Formula  Space group  Case  Theory  Remark  Result
HfZrO4  Pc  Ga on Hf's site next to a vacancy of O, an ordered alloy, in its lowest form at each charge  hybrid DFT (HSE06)  not checked against measurements  E_f(strained) − E_f(unstrained) for q = -1 at E_F = E_VBM, hydrostatic ΔV/V_0 = -1.5% 13 meV; E_f(strained) − E_f(unstrained) for q = -1 at E_F = E_VBM, hydrostatic ΔV/V_0 = +1.5% -42 meV; E_form(ε_biax = -2%) − E_form(ε_biax = 0), (001) plane, q = -1, E_F = E_V -165 meV; E_form(ε_biax = +2%) − E_form(ε_biax = 0), (001) plane, q = -1, E_F = E_V -40 meV; formation energy change ΔE_form at the VBM for defect charge -1 (uniaxial stress ∥ [100], -1% strain) -17 meV; formation energy change ΔE_form at the VBM for defect charge -1 (uniaxial stress ∥ [100], +1% strain) -2 meV
amorphous MoO3 with 4.1 OH per nm² (a model of molybdenum's native oxide)  -  reaction Hf(NMe2)4 → Hf(NMe2)3* + NMe2* (Hf(NMe2)4 = tetrakis(dimethylamido)hafnium), 1.46 nm² cell  optB88-vdW//r2SCAN+rVV10  not checked against measurements; one patch of a glass that a learned potential made  energy of the adsorbed products relative to the separated reactants -3.20 eV
Co(CO)3(NO) on Al/Co-terminated CoAl(110)  -  -  RPBE//rev-vdW-DF2  the same calculation in rev-vdW-DF2 missed its lab check on binding energies; some starts fell apart, so it may be short-lived  harmonic Gibbs free energy of adsorption at 10 Pa and 200 °C 0.30 eV; harmonic Gibbs free energy of adsorption at 10 Pa and 300 °C 0.59 eV; harmonic Gibbs free energy of adsorption at 10 Pa and 400 °C 0.88 eV
single gas-phase pair of neutral B and Zn atoms  -  head-on approach along the lowest potential curve found, at the stated c.m. energy  scalar-relativistic ωB97M-V  not checked against measurements  r_min(E = 1000 eV) 0.3272 Å; r_min(E = 3000 eV) 0.2006 Å
Pca2_1 Hf0.5Zr0.5O2:W with 12.5% W and 6.25% charge-compensating vacancies, both on the cation sublattice  -  fully relaxed, single Zr14Hf12W4O64 SQS  DFT-PBEsol  not checked against measurements; the polar phase is strongly distorted; uncertain, as one strain is very soft  B_VRH 149 GPa; arithmetic mean of the Voigt and Reuss shear moduli 65 GPa
PCl3 adsorbate on the clean (0001) surface of ruthenium  -  coverage 0.99 × 10¹⁴ cm⁻², molecular state  r2SCAN+rVV10  this method missed its lab check; at best metastable, as a reacted form is lower in r2SCAN+rVV10  energy of adsorption, negative when adsorption is favorable -2.59 eV
SiO2  P3121  α-quartz structure, in hydrostatic tension  DFT (r2SCAN)  the structure may change to another form before the highest stress  negative pressure −P at an average linear strain of 4% 5.03 GPa; negative pressure −P at an average linear strain of 4.2% 5.97 GPa; negative pressure −P at an average linear strain of 4.5% 6.90 GPa; negative pressure −P at an average linear strain of 5% 8.70 GPa; negative pressure −P at an average linear strain of 6% 12.0 GPa; negative pressure −P at an average linear strain of 8% 17.7 GPa
interstitially incorporated Li in amorphous Al2SiO5  -  charge state 0, ground-state site in each structural model, averaged over models  DFT (r2SCAN)  a learned potential made the glass; charge or spin leaves the guest in some cells  q_Bader(Li) 0.93 e; total magnetisation 1 μ_B
MoO(OH) on the (111) surface of molybdenum  -  -  rev-vdW-DF2  this method missed its lab check  formation energy (reference species: Mo(s), H2O(g), H2(g)) -2.96 eV
amorphous In-Ga-Zn-O (In:Ga:Zn = 1:2:1)  -  Ga atom (bonded to 5 O at 1.84 to 2.09 Å), quenched structure 1, no defects  LAK on r2SCAN geometries  such values missed their lab check; a learned potential made the glass  C_Q (e²qQ/h) of ⁷¹Ga -11.5 MHz
HBr on H-terminated Si0.5Ge0.5(100)-(2×1), with one H per dimer atom  -  coverage 0.82 × 10¹⁴ cm⁻², molecular state  RPA@PBEsol//r2SCAN+rVV10  not checked against measurements; one random arrangement of the alloy  energy of adsorption, negative when adsorption is favorable -0.14 eV
amorphous Si3N4 with 4.3 NH2 and 4.3 NH per nm²  -  reaction NH2* + MeSO3H → O3SMe* + NH3 (MeSO3H = methanesulfonic acid), 1.16 nm² cell, gas at 10 Pa  transition-state theory on r2SCAN+rVV10  this method missed its lab check on sticking probabilities; its edge-sharing tetrahedra may be unusually reactive; one patch of a glass that a learned potential made; the slab has a lower form  Arrhenius parameter E_a for the rate constant from the adsorbed state at 250 °C 0.58 eV; log10 of the pre-exponential factor for the reaction from the adsorbed state in s⁻¹ at 250 °C 12.3; log10 of the first-order rate constant for reaction of the adsorbed species, in s⁻¹, at 250 °C 6.7; decadic logarithm of the reverse reaction rate constant, k in s⁻¹, at 250 °C 3.1; log10 of the fraction of impinging molecules that react at 250 °C -0.7